AM05 predicts that Au₄InSi (P1̄, no. 2) has a D(E) averaged from about 0.4 eV below to about 0.4 eV above E_F of 0.304 states/eV per atom.
HSE06+D3(BJ) gives a Cu dopant on a Mo site (Cu_Mo) in 2H-MoS₂ (25% Cu) (remark: doubtful) a M_tot per cell of 0.200 μ_B and a highest spin magnetic moment among all atomic sites of 0.053 μ_B.
PBEsol predicts that a Li dopant on a Ga site (Li_Ga) (site 2 of 2) in SrPd₂Ga (C2/m, no. 12) (1 in 9) has a D(E) averaged from about 0.4 eV below to about 0.4 eV above E_F of 0.386 states/eV per atom.
HSE06 gives a W dopant on a Si site (W_Si) in β-Y₂Si₂O₇ (C2/m, no. 12) (1 in 6) a unit-cell edge length a of 6.821 angstrom, a b of 9.078 angstrom, a lattice parameter c of 4.865 angstrom, an average distance from the impurity site to the 4 nearest atoms of 1.909 angstrom and a ΔV_atom/V_atom of 3.071 %.
r2SCAN+D3(BJ) predicts that a neutral O interstitial in CaZrTi2O7 (C2) (33-atom cell) has a theoretical widest DOS gap near the Fermi level E_F of 3.869 eV and a theoretical gap between the highest occupied and lowest unoccupied levels of 3.869 eV.
OFR2 predicts that Ca₂HfIr₃ (P6₃/mmc, no. 194) has a D(E) averaged from about 0.4 eV below to about 0.4 eV above E_F of 0.648 states/eV per atom.
HSE06 predicts that Cs₃InBr₄ (I4/mmm, no. 139) has a bulk elastic modulus of 12 GPa.
r2SCAN predicts that neutral Ge on the Si site (Ge_Si) in GeSiC₃ (Cm, no. 8) (50-atom cell) has a D(E) averaged from about 0.4 eV below to about 0.4 eV above E_F of 0.078 states/eV per atom.